Simulation summary

compound, symmetry, case, functional, average volume per atom [Å³ per atom]
Cd2Hg3S5, R3m, -2.4% uniaxial strain along [1-100], Stillinger-Weber (force field), 24.8